Simulation summary

| Compound | Symmetry | Case | Method | Remark | Result | experiment |
|---|---|---|---|---|---|---|
| Nb5Ge3 | I4/mcm | Bi substituting for Ge (9-fold site), 16.7% Bi | DFT (PBE) | - | density of states within about 0.4 eV of the Fermi energy 0.525 states/eV per atom | - |
| KTaO₃ | R3m | - | DFT (PBE) | - | average high-frequency dielectric constant 5.394; orientationally averaged refractive index in the long-wavelength limit 2.322; double refraction (ne − no) -0.011 | KTaO3 (Pm-3m): electronic permittivity = 4.592; KTaO3 (cubic, Pm-3m): refractive index = 2.24 (single crystal, at 623 nm) |
| Re3N | Amm2 | Nb substituting for Re (12-fold site), under +3% of biaxial strain in the (11-20) plane, 1 in 24 | DFT (PBEsol) | - | unit-cell parameter a 7.321 Å; lattice constant b 2.760 Å; unit-cell parameter c 5.008 Å; avg. dopant–NN distance (12 neighbors) 2.827 Å; change in average atomic volume 0.362 % | - |
| Mg₃RuC₄(100) | Immm | 8.5 Å thick film | r2SCAN+D3(BJ) | - | density of states within about 0.2 eV of the Fermi energy 0.301 states/eV per atom | - |
| FeTi₂S₂Se₂(110) | C2/m | 9.7 Å thick film | DFT (PBE) | doubtful | vacuum work function 4.75 eV | - |
| TiVGeSi₃(100) | C2 | 6.3 Å thick film | DFT (PBE) | - | calculated energy band gap 0.00 eV | - |
| GaAl₂P₃(100) | Imm2 | 3.9 Å thick film | HSE06@PBE | - | calculated energy band gap 2.99 eV | - |
| FeI2 | - | Ga substituting for Fe in a sheet, under +0.5% of biaxial strain in its plane, 25% Ga | r2SCAN meta-GGA | not the ground state | vacuum work function 5.05 eV | - |